Calculated properties

* BaMnRhP2 in I-4m2: DFT (PBEsol) B0 94 GPa
* AlCuNiCo in #216: DFT-LDA near-Fermi-level density of states (DOS, window half-width ≈ 0.4 eV) 0.948 states/eV per atom
* Pd3Nb2 in #69: MS-B86bl calculated band gap 0.00 eV
* AlGaAu2Y in #129, neutral vacant Y site (Va_Y), 30-atom cell, from the pure elements: r2SCAN+rVV10+SOC (remark: doubtful: it includes the strain energy of another functional's geometry) ΔEf 4.15 eV
* As7P5Te12 in #8: r2SCAN+D3(BJ) average volume per atom 25.9 Å³ per atom
* L12 TaIr3 in Pm-3m, (311) surface, 4.7 Å film: r2SCAN meta-GGA WF 4.87 eV
* In2Co3O8(110) surface in #12, 14.8 Å film: PET-OMat-S (machine-learned potential) E_surf 1.01 J/m2
* CoO(10-10) surface in #186, 9.3 Å film: r2SCAN meta-GGA (remark: not the ground state) calculated band gap 0.00 eV
* InBa2Te4 in #11, neutral Te on the In site (Te_In), 28-atom cell, from the pure elements: BEEF-vdW (remark: doubtful: it includes the strain energy of another functional's geometry) ΔEf 1.89 eV
* Zr3Hf2C2N3(110) surface in #139, 6.9 Å film: PET-OMat-S (machine-learned potential) E_surf 1.38 J/m2
* Cu6Ca6AsP3Sb2 in #174: DFT (PBEsol) mixing energy relative to Ca3Cu3As2Sb and Ca3Cu3P2Sb in the P-62m structure 0.431 meV atom⁻¹
* La5CaS8 in #82, neutral native S interstitial (S_i), 28-atom cell, from the pure elements: HSE06 hybrid DFT (remark: doubtful: it includes the strain energy of another functional's geometry) ΔEf 0.12 eV